YGeSbTe4 in Pnma, temperature: 900, bands: hse06, carriers: holes, doping: 19
functional: AMSET without the carriers' screening of phonons (r²SCAN's bands fitted to HSE06's, with spin-orbit coupling)
AMSET-calculated hole mobility μ$_{h}$ at 900 K: 20 cm²/(V s)
hole mobility μ$_{h}$ at 900 K along the second-highest-mobility axis (AMSET): 19 cm²/(V s)
relative contribution of polar optical phonons to hole scattering in the pure crystal at 900 K: 89 %
hole POP scattering rate at 900 K (undoped crystal): 154.5 per ps
hole drift mobility μ computed using AMSET at a carrier density of 10¹⁹ cm⁻³ and 900 K: 19 cm²/(V s)
AMSET-predicted p-type electrical conductivity at a carrier density of 10¹⁹ cm⁻³ and T = 900 K: 35 S/cm